Computed values

According to HSE06@PBE, a 2D sheet of Zn3Si2GeCl18 has an EA of 4.90 eV.
At the LDA level, a (001)-oriented surface of B1 cesium chloride (10.4 Å thick layer) shows an EA of 1.45 eV.
At the HSE06@PBE level, a 2D sheet of WMoO6 in #31 (layer number N = 1) (remark: doubtful) shows an EA of 7.05 eV.
According to r²SCAN, a (001)-oriented surface of BaAg2SnSe4 in #23 (12.9 Å thick layer) has an EA of 4.09 eV.
Experimentally, CdTe (zinc blende, F-43m) has an electron affinity of 4.3 eV. According to GGA-PBE, the (110) surface of zinc-blende CdTe in F-43m (16.1 Å film) has an EA of 4.02 eV.
At the revPBE+D3 level, a 2D sheet of In3AlGa2Se3Te3 (remark: doubtful) shows an EA of 4.19 eV.
According to GGA-PBEsol, the (100) surface of Sr2MgB2O6 in C2/m (4.0 Å film) has an EA of 1.46 eV.
At the GGA-PBEsol level, a 2D sheet of zirconium disulfide shows an EA of 5.38 eV.
In experiments on HfO2 (phase not stated), the electron affinity is 2.7 eV. According to GGA-PBEsol, a (100)-oriented surface of rutile hafnium oxide (4.8 Å thick layer) has an EA of 3.35 eV.
At the GGA-PBEsol level, a (010)-oriented surface of InAlGa2S6 in #8 (3.7 Å thick layer) shows an EA of 4.26 eV.
At the GGA-PBEsol level, a (11-20)-oriented surface of CaZn2Sb2 in #164 (4.4 Å thick layer) shows an EA of 3.35 eV.
According to r²SCAN, the point defect Te_S in a sheet of tungsten disulfide (1 of 24 replaced) (remark: doubtful) has an EA of 3.85 eV.